DFT results

compound	case	functional	Zn–Cl Wiberg index for the newly created bond
the intermediate in the aqueous cleavage of the Zn-O bond of Zn(OH)(H2O)2-OZn(OH)(H2O)2 (a cluster model of an oxide of In, Ga, Zn or Sn, such as IGZO or ITO) by Cl⁻	3 further explicit waters, etchant at 1 mol/L, a path on which the metal first binds the new group; at this point: with the bond whole and a new group other than water on the metal	ωB97M-V/SMD//B3LYP-D4	0.28